r2SCAN+rVV10 gives In2/Ag(111) (most stable cluster geometry obtained, surface reaction not included) (remark: this method missed its lab check) an E$_{b}$/n relative to isolated adatoms (positive = attractive) of 0.12 eV, a ΔE for detaching one adatom to infinite separation on the surface of 0.23 eV and an average energy per atom needed to remove all atoms of the cluster from the surface to vacuum as free atoms of 2.53 eV. r2SCAN+rVV10 gives a supported Nb_3 cluster on Mo(110) with a half-monolayer (2×1) adlayer of O in 3-fold hollows (putative global minimum, including any reaction with the surface) (remark: this method missed its lab check; it reacts with the surface, and a lower structure may well be missing) an E$_{b}$/n relative to isolated adatoms (positive = attractive) of 1.33 eV, a per-atom energy with the bulk metal as zero of -0.06 eV and an average energy per atom needed to remove all atoms of the cluster from the surface to vacuum as free atoms of 6.82 eV. r2SCAN+rVV10 gives Ta2/Pt(111) (most stable cluster geometry obtained, surface reaction not included) (remark: this method missed its lab check; the program warned about an electronic state) an E$_{b}$/n relative to isolated adatoms (positive = attractive) of -0.48 eV, a ΔE for detaching one adatom to infinite separation on the surface of -0.96 eV, a per-atom energy with the bulk metal as zero of 0.47 eV and an average energy per atom needed to remove all atoms of the cluster from the surface to vacuum as free atoms of 7.83 eV. HSE06+D3(BJ)//r2SCAN+rVV10 gives Fe_2/GaAs(110) (clean surface) (most stable cluster geometry obtained, surface reaction not included) (remark: the same calculation in r2SCAN+rVV10 missed its lab check; an atom lies within the surface; rests on an intact structure that is metastable against reacting with the surface) an E$_{b}$/n relative to isolated adatoms (positive = attractive) of 0.25 eV, a ΔE for detaching one adatom to infinite separation on the surface of 0.49 eV and an average energy per atom needed to remove all atoms of the cluster from the surface to vacuum as free atoms of 2.20 eV. DFT (PBEsol) gives an adsorbed tantalum cluster of 2 atoms on single-layer MoTe$_{2}$ (most stable cluster geometry obtained, surface reaction not included) (remark: the same calculation in r2SCAN+rVV10 missed its lab check; rests on an intact structure that is metastable against reacting with the surface; a cluster changed between flat and heaped in this method; the heaped form may be barely stable, or a saddle) an E$_{b}$/n relative to isolated adatoms (positive = attractive) of 1.55 eV and a ΔE for detaching one adatom to infinite separation on the surface of 3.10 eV. rev-vdW-DF2 predicts that a 6-atom Fe cluster on α-cristobalite SiO$_{2}$(101) at 4.9 F nm⁻² (most stable cluster geometry obtained, surface reaction not included) (remark: the same calculation in r2SCAN+rVV10 missed its lab check) has an E$_{b}$/n relative to isolated adatoms (positive = attractive) of 2.57 eV, a per-atom energy with the bulk metal as zero of 2.30 eV and an average energy per atom needed to remove all atoms of the cluster from the surface to vacuum as free atoms of 2.73 eV. DFT (PBEsol) predicts that Zn_5/TaC(100) (clean surface) (most stable cluster geometry obtained, surface reaction not included) (remark: the same calculation in r2SCAN+rVV10 missed its lab check; a larger cell may hold a lower, longer shape) has an E$_{b}$/n relative to isolated adatoms (positive = attractive) of 0.58 eV, a ΔE for detaching one adatom to infinite separation on the surface of 0.66 eV, a per-atom energy with the bulk metal as zero of 0.35 eV, an average energy per atom needed to remove all atoms of the cluster from the surface to vacuum as free atoms of 1.23 eV and a fragmentation energy, N → 3 + 2 atoms, both fragments adsorbed of 0.89 eV. rev-vdW-DF2 predicts that 2-atom Ta cluster on H-passivated Si(111) with one H per surface Si atom (putative global minimum, including any reaction with the surface) (remark: the same calculation in r2SCAN+rVV10 missed its lab check; it reacts with the surface, and a lower structure may well be missing) has an E$_{b}$/n relative to isolated adatoms (positive = attractive) of 0.66 eV. RPBE predicts that In_3/NH-TiN(111) (full NH layer on the next N sites) (most stable cluster geometry obtained, surface reaction not included) (remark: the same calculation in r2SCAN+rVV10 missed its lab check; an idealized termination) has an E$_{b}$/n relative to isolated adatoms (positive = attractive) of -0.17 eV, a ΔE for detaching one adatom to infinite separation on the surface of -0.26 eV and an average energy per atom needed to remove all atoms of the cluster from the surface to vacuum as free atoms of 1.00 eV. r2SCAN+rVV10 predicts that a supported Zn_3 cluster on W(110) with a half-monolayer (2×1) adlayer of O in 3-fold hollows (most stable cluster geometry obtained, surface reaction not included) (remark: this method missed its lab check) has an E$_{b}$/n relative to isolated adatoms (positive = attractive) of 0.27 eV, a ΔE for detaching one adatom to infinite separation on the surface of 0.43 eV, a per-atom energy with the bulk metal as zero of 0.29 eV and an average energy per atom needed to remove all atoms of the cluster from the surface to vacuum as free atoms of 1.40 eV. rev-vdW-DF2 predicts that Pt_4 on OH-covered monoclinic HfO$_{2}$($\bar{1}$11) (terminal OH: 2.3 nm⁻², bridging OH: 2.3 nm⁻²) (most stable cluster geometry obtained, surface reaction not included) (remark: the same calculation in r2SCAN+rVV10 missed its lab check) has an E$_{b}$/n relative to isolated adatoms (positive = attractive) of 0.39 eV, a ΔE for detaching one adatom to infinite separation on the surface of 0.95 eV and a per-atom energy with the bulk metal as zero of 1.76 eV. DFT (PBEsol) predicts that a 3-atom Mg cluster on bare TiC(100) (lowest form found, unreacted with the surface) (remark: the same calculation in r2SCAN+rVV10 missed its lab check) has an E$_{b}$/n relative to isolated adatoms (positive = attractive) of 0.48 eV, a ΔE for detaching one adatom to infinite separation on the surface of 0.72 eV, a per-atom energy with the bulk metal as zero of 0.26 eV and an average energy per atom needed to remove all atoms of the cluster from the surface to vacuum as free atoms of 1.45 eV. DFT (PBEsol) predicts that Co_4/RuAl(110) (clean surface) (most stable cluster geometry obtained, surface reaction not included) (remark: the same calculation in r2SCAN+rVV10 missed its lab check; a larger cell may hold a lower, longer shape) has an E$_{b}$/n relative to isolated adatoms (positive = attractive) of 0.27 eV, a ΔE for detaching one adatom to infinite separation on the surface of 0.69 eV, a per-atom energy with the bulk metal as zero of 0.83 eV, an average energy per atom needed to remove all atoms of the cluster from the surface to vacuum as free atoms of 4.99 eV and a fragmentation energy, N → 2 + 2 atoms, both fragments adsorbed of 1.13 eV. r2SCAN+rVV10 predicts that Pd_2/RuO$_{2}$(110) (clean surface) (most stable cluster geometry obtained, surface reaction not included) (remark: this method missed its lab check; the slab's magnetism may be an artefact) has an E$_{b}$/n relative to isolated adatoms (positive = attractive) of 0.30 eV, a ΔE for detaching one adatom to infinite separation on the surface of 0.60 eV and an average energy per atom needed to remove all atoms of the cluster from the surface to vacuum as free atoms of 2.91 eV. DFT (PBEsol) predicts that the W_2 cluster on H-terminated 4H-SiC(0001) (one H per top-layer Si atom) (putative global minimum, including any reaction with the surface) (remark: the same calculation in r2SCAN+rVV10 missed its lab check; it reacts with the surface, and a lower structure may well be missing) has an E$_{b}$/n relative to isolated adatoms (positive = attractive) of 1.35 eV. r2SCAN+rVV10 predicts that a 5-atom Fe cluster on Ti(0001) (lowest form found, unreacted with the surface) (remark: this method missed its lab check; a larger cell may hold a lower, longer shape; the slab's magnetism may be an artefact; its magnetic state differs between methods) has an E$_{b}$/n relative to isolated adatoms (positive = attractive) of 0.42 eV, a ΔE for detaching one adatom to infinite separation on the surface of 0.70 eV, a per-atom energy with the bulk metal as zero of 0.55 eV and an average energy per atom needed to remove all atoms of the cluster from the surface to vacuum as free atoms of 4.33 eV. rev-vdW-DF2 predicts that a 6-atom rhodium cluster supported on β-Si$_{3}$N$_{4}$(10$\bar{1}$0) bearing 4.5 NH$_{2}$ and 4.5 NH per square nanometre (most stable cluster geometry obtained, surface reaction not included) (remark: the same calculation in r2SCAN+rVV10 missed its lab check; an atom lies within the surface; may include a change of the surface itself) has an E$_{b}$/n relative to isolated adatoms (positive = attractive) of 1.65 eV. RPBE gives Zn2/Al(111) (most stable cluster geometry obtained, surface reaction not included) (remark: the same calculation in r2SCAN+rVV10 missed its lab check) an E$_{b}$/n relative to isolated adatoms (positive = attractive) of 0.09 eV, a ΔE for detaching one adatom to infinite separation on the surface of 0.17 eV, a per-atom energy with the bulk metal as zero of 0.23 eV and an average energy per atom needed to remove all atoms of the cluster from the surface to vacuum as free atoms of 0.51 eV. r2SCAN+rVV10 gives Sn cluster with 6 atoms on a free-standing MoS$_{2}$ single layer containing V_S at one in 16 top S sites (most stable cluster geometry obtained, surface reaction not included) (remark: this method missed its lab check; each separated part has a vacancy of its own) an E$_{b}$/n relative to isolated adatoms (positive = attractive) of -0.43 eV, a ΔE for detaching one adatom to infinite separation on the surface of -0.82 eV, a fragmentation energy, N → 4 + 2 atoms, both fragments adsorbed of 0.09 eV and a fragmentation energy, N → 3 + 3 atoms, both fragments adsorbed of 0.57 eV. rev-vdW-DF2 predicts that a 2-atom Fe cluster on single-layer hexagonal BN (most stable cluster geometry obtained, surface reaction not included) (remark: the same calculation in r2SCAN+rVV10 missed its lab check) has an E$_{b}$/n relative to isolated adatoms (positive = attractive) of 1.26 eV, a ΔE for detaching one adatom to infinite separation on the surface of 2.51 eV, a per-atom energy with the bulk metal as zero of 3.48 eV and an average energy per atom needed to remove all atoms of the cluster from the surface to vacuum as free atoms of 1.55 eV. DFT (PBEsol) predicts that molybdenum cluster (n = 2) on a graphene support (most stable cluster geometry obtained, surface reaction not included) (remark: the same calculation in r2SCAN+rVV10 missed its lab check; the program warned about an electronic state) has an E$_{b}$/n relative to isolated adatoms (positive = attractive) of 1.82 eV and a ΔE for detaching one adatom to infinite separation on the surface of 3.63 eV. DFT (PBEsol) gives a cluster of 2 magnesium atoms on the otherwise adsorbate-free (110) face of rutile TiO$_{2}$ (most stable cluster geometry obtained, surface reaction not included) (remark: the same calculation in r2SCAN+rVV10 missed its lab check; depends on the slab's thickness) an E$_{b}$/n relative to isolated adatoms (positive = attractive) of 0.01 eV, a ΔE for detaching one adatom to infinite separation on the surface of 0.03 eV, a per-atom energy with the bulk metal as zero of -0.63 eV and an average energy per atom needed to remove all atoms of the cluster from the surface to vacuum as free atoms of 2.35 eV. r2SCAN+rVV10 gives a 5-atom Rh cluster on bare monoclinic WO3(001) (lowest form found, unreacted with the surface) (remark: this method missed its lab check; the program warned about an electronic state) an E$_{b}$/n relative to isolated adatoms (positive = attractive) of 0.41 eV, a ΔE for detaching one adatom to infinite separation on the surface of 1.34 eV, a per-atom energy with the bulk metal as zero of 1.89 eV, an average energy per atom needed to remove all atoms of the cluster from the surface to vacuum as free atoms of 3.90 eV and a fragmentation energy, N → 3 + 2 atoms, both fragments adsorbed of 2.48 eV. r2SCAN+rVV10 predicts that a 5-atom Sb cluster on hydroxylated α-Al$_{2}$O$_{3}$(0001), with 15.3 bridging OH per nm² (most stable cluster geometry obtained, surface reaction not included) (remark: this method missed its lab check) has an E$_{b}$/n relative to isolated adatoms (positive = attractive) of 1.82 eV, a ΔE for detaching one adatom to infinite separation on the surface of 1.19 eV, an average energy per atom needed to remove all atoms of the cluster from the surface to vacuum as free atoms of 2.27 eV and a fragmentation energy, N → 3 + 2 atoms, both fragments adsorbed of 1.77 eV.